DFT results

We ran SevenNet-l3i5 (machine-learned potential) on CuAu-ordered GaInSb2 and found that its elastic Debye temperature is 172.2 K.
When the neutral Cu interstitial in beta-lithium orthovanadate (periodic cell with 32 atoms) is calculated with PBEsol, the largest shift of a host atom is 1.806 Å.